GGA-PBEsol predicts that an antimony-for-gallium substitution in rhombohedral ZnInGaO<sub>4</sub> (indium gallium zinc oxide) (space group R3m, No. 160) (ordered model, charge +2) (remark: its small supercell probably lowers the symmetry) has a radial distance R of the 3 nearest O atoms from Sb of 1.94 Å, a force constant k of the Sb–O stretch (3 nearest O atoms) of 17.4 eV/Å², an antimony–oxygen separation for the 4th to 5th closest neighbouring oxygen atoms of 1.97 Å and a radial spring constant between antimony and the 4th to 5th closest oxygen atoms of 14.0 eV/Å².